Sc3RuN in Pm-3m by r2SCAN → average volume per atom 16.3 Å3/atom
YCuPO in P4/nmm by r2SCAN → average volume per atom 15.3 Å3/atom
strontium lead zirconium oxide Sr2PbZrO6 in P21/c by r2SCAN → average volume per atom 14.3 Å3/atom
cesium cadmium telluride Cs8Cd9Te15 in Cm by r2SCAN+rVV10 → average volume per atom 39.2 Å3/atom